Simulation summary

At the WC level, orthorhombic Ta₂AuAg (Pmmm, No. 47) shows a heat of formation of 0.14 eV atom⁻¹.
At the DFT (PBEsol) level, monoclinic Pb₆SeTe₅ (P2/m, No. 10) shows a heat of formation of -0.40 eV atom⁻¹.
At the optB88-vdW level, hexagonal YCrGe₃ (P6₃/mmc, No. 194) (FM spin arrangement) (remark: doubtful: it includes the strain energy of another functional's geometry) shows a heat of formation of -0.34 eV atom⁻¹.
According to DFT (PBE), orthorhombic Al₃TaO₇ (C222₁, No. 20) (remark: doubtful: it includes the strain energy of another functional's geometry) has a heat of formation of -2.53 eV atom⁻¹.
According to DFT (PBE), L11 PtCu (R-3m, No. 166) (remark: doubtful: it includes the strain energy of another functional's geometry) has a heat of formation of -0.15 eV atom⁻¹.
According to DFT (LDA), trigonal In₃B₅N₈ (P3m1, No. 156) (remark: doubtful: it includes the strain energy of another functional's geometry) has a heat of formation of -0.08 eV atom⁻¹.
At the PW91 level, orthorhombic Pb₂SnTiO₆ (Amm2, No. 38) (remark: doubtful: it includes the strain energy of another functional's geometry) shows a heat of formation of -1.86 eV atom⁻¹.
At the SevenNet-0 (machine-learned potential) level, MgZnGe2O6 (R3) shows a heat of formation of -1.88 eV atom⁻¹.
According to DFT (PBE), rhombohedral Li₄Tl₂CSe (R-3m, No. 166) has a heat of formation of 0.04 eV atom⁻¹.
At the SevenNet-0 (machine-learned potential) level, A15 V₃Pb (Pm-3n, No. 223) shows a heat of formation of 0.26 eV atom⁻¹.
At the DFT (PBE) level, trigonal SnPt₂S₆ (P-3m1, No. 164) (remark: doubtful: it includes the strain energy of another functional's geometry) shows a heat of formation of -0.33 eV atom⁻¹.
At the revPBE level, hexagonal AgY₃S₃TeSe (P-6, No. 174) (remark: doubtful: it includes the strain energy of another functional's geometry) shows a heat of formation of -1.23 eV atom⁻¹.
At the MACE-MPA-0 (machine-learned potential) level, hexagonal RbLiSO₄ (P6₃, No. 173) shows a heat of formation of -2.06 eV atom⁻¹.
At the DFT (r2SCAN) level, rhombohedral PdCo₃ (R-3m, No. 166) (remark: doubtful: it includes the strain energy of another functional's geometry) shows a heat of formation of 0.07 eV atom⁻¹.
According to DFT (PBEsol), hexagonal CaZrNi₁₀ (P6/mmm, No. 191) (remark: doubtful: it includes the strain energy of another functional's geometry) has a heat of formation of -0.16 eV atom⁻¹.
According to PET-MAD-S 1.6 (machine-learned potential), trigonal ZrSiC₂ (P3m1, No. 156) has a heat of formation of -0.16 eV atom⁻¹.
At the DFT (r2SCAN) level, monoclinic SiO₂ (C2, No. 5) shows a heat of formation of -2.99 eV atom⁻¹. As measured, SiO2 (alpha, P3121) has a formation enthalpy of -910.94 kJ/mol (298 K).
At the DFT (PBEsol) level, Cd3SSeTe (P3m1) shows a heat of formation of -0.50 eV atom⁻¹.
According to DFT (LDA), monoclinic Ge₂Sb₂STe₄ (Cm, No. 8) (remark: doubtful: it includes the strain energy of another functional's geometry) has a heat of formation of -0.04 eV atom⁻¹.
According to DFT (PBEsol), tetragonal MnFeCo₂Pt₂Ni₂ (P4/mmm, No. 123) (remark: doubtful: it includes the strain energy of another functional's geometry) has a heat of formation of -0.07 eV atom⁻¹.
According to r²SCAN+rVV10, trigonal AuSbSn₂ (P-3m1, No. 164) (remark: doubtful: it includes the strain energy of another functional's geometry) has a heat of formation of 0.01 eV atom⁻¹.
At the DFT (r2SCAN) level, cubic perovskite YAlO₃ (Pm-3m, No. 221) shows a heat of formation of -3.58 eV atom⁻¹. Experimentally, YAlO3 (perovskite, Pnma) has a formation enthalpy of -1813.4 kJ/mol (298 K).
According to DFT (PBEsol), trigonal Ga₂AlAs₂Sb (P3m1, No. 156) has a heat of formation of -0.25 eV atom⁻¹.
According to PET-OMAD-S (machine-learned potential), orthorhombic LiGa₂As₂ (Cmmm, No. 65) has a heat of formation of -0.05 eV atom⁻¹.
According to DFT (LDA), cubic LiPtAgGa (F-43m, No. 216) has a heat of formation of -0.45 eV atom⁻¹.
According to rev-vdW-DF2, PbTiO3 (R3m) has a heat of formation of -2.54 eV atom⁻¹. Experiment gives PbTiO3 (macedonite, P4mm) a formation enthalpy of -1198.7 kJ/mol, or -2.4847 eV/atom (298.15 K).
According to DFT (PBE), rhombohedral Mg₂Zn₃S₄Se (R3m, No. 160) has a heat of formation of -1.00 eV atom⁻¹.
At the DFT (PBEsol) level, rhombohedral LuGdTe₂ (R-3m, No. 166) shows a heat of formation of -1.32 eV atom⁻¹.
At the DFT (PBEsol) level, trigonal AuInS₂ (P3m1, No. 156) shows a heat of formation of -0.24 eV atom⁻¹.
According to DFT (PBE), cubic BaPbO₃ has a heat of formation of -1.64 eV atom⁻¹.
According to DFT (PBE), cubic CoGa₂O₄ (Fd-3m, No. 227) has a heat of formation of -1.53 eV atom⁻¹.
At the DFT (PBE) level, La2AlRuO6 (R-3) shows a heat of formation of -2.70 eV atom⁻¹.